First-principles data

Within MACE-MPA-0 (machine-learned potential), quaternary Heusler CrFeCoGe is found to have an incompressibility of 182 GPa.
Within rev-vdW-DF2, As2S2Se (R-3m) is found to have an incompressibility of 42 GPa.
Within rVV10, orthorhombic CS2 (Cmce) (0.5 GPa) is found to have an incompressibility of 12 GPa.
Within SevenNet-l3i5 (machine-learned potential), orthorhombic RhAu4 (Immm) is found to have an incompressibility of 147 GPa.
Ag2CaGe (Fm-3m) was studied in HSE06, where its incompressibility equals 60 GPa.
Within GFN1-xTB (tight binding), cubic Pd7Ge (Fm-3m) is found to have an incompressibility of 137 GPa.
In the lab, unstrained CuAlS2 (chalcopyrite, I-42d) shows a bulk modulus of 99 GPa. Within r2SCAN, tetragonal CuAlS2 (P42/m) (same cell size and shape as CuAlSe2) is found to have an incompressibility of 7 GPa.
Ba2MgCd4Al3 (P-4m2) was studied in MACE-MPA-0 (machine-learned potential), where its incompressibility equals 33 GPa.
tetragonal CsSrBi (P4/nmm) (3 GPa) was studied in SG4, where its incompressibility equals 26 GPa.
CrPt2Al (P4/mmm) was studied in PET-OMat-S (machine-learned potential), where its incompressibility equals 167 GPa.
cubic NbNi7 (Fm-3m) was studied in PET-OMat-S (machine-learned potential), where its incompressibility equals 195 GPa.
monoclinic LaAuO2 (P2/c) was studied in PBEsol, where its incompressibility equals 111 GPa.
rhombohedral Ni3ZnO7 (R-3) was studied in PET-MAD-S 1.6 (machine-learned potential), where its incompressibility equals 113 GPa.
tetragonal HfAg (P4/nmm) was studied in r2SCAN, where its incompressibility equals 129 GPa.
hexagonal SrAuP (P63/mmc) was studied in r2SCAN, where its incompressibility equals 71 GPa.
tetragonal HfTa2Fe3 (P4/mmm) was studied in r2SCAN, where its incompressibility equals 186 GPa.
PtPd3 (Cmmm) was studied in PBEsol, where its incompressibility equals 227 GPa.
tetragonal Li2MgTiS4 (I-4) was studied in PET-MAD-S 1.6 (machine-learned potential), where its incompressibility equals 40 GPa.
hexagonal YCr3Ni2 (P6/mmm) was studied in PET-OMat-S (machine-learned potential), where its incompressibility equals 103 GPa.
Within MACE-MPA-0 (machine-learned potential), tetragonal Zr5Zn (P4/mmm) is found to have an incompressibility of 91 GPa.
Within MACE-MPA-0 (machine-learned potential), orthorhombic ordered AlP0.4As0.6 (Imm2) is found to have an incompressibility of 88 GPa.
Within LDA, AgAlGeSe4 (I-4) is found to have an incompressibility of 44 GPa.
trigonal AgNa2Cl3 (P-3m1) (same cell size and shape as KNa2Cl3) was studied in LDA, where its incompressibility equals 21 GPa.
orthorhombic SiGe3C (Imm2) was studied in MACE-MPA-0 (machine-learned potential), where its incompressibility equals 94 GPa.
orthorhombic FrCsMnF5 (Pmmm) was studied in r2SCAN, where its incompressibility equals 24 GPa.
tetragonal Ba2OPo (P4/nmm) was studied in r2SCAN, where its incompressibility equals 36 GPa.
Within PBEsol, hexagonal IrGa2Al6 (P-62m) is found to have an incompressibility of 93 GPa.
tetragonal RuFe3Al4 (P4/mmm) was studied in PBEsol, where its incompressibility equals 191 GPa.
hexagonal Zr6IrSb2 (P-62m) was studied in MACE-MPA-0 (machine-learned potential), where its incompressibility equals 115 GPa.
monoclinic La3Au2Sn4 (C2/m) was studied in PET-OMAD-S (machine-learned potential), where its incompressibility equals 60 GPa.
Pt4GeTe5 (R-3m) was studied in PET-OMat-S (machine-learned potential), where its incompressibility equals 90 GPa.
monoclinic Pr2Ru2Al2C (C2/m) was studied in PET-OMat-S (machine-learned potential), where its incompressibility equals 88 GPa.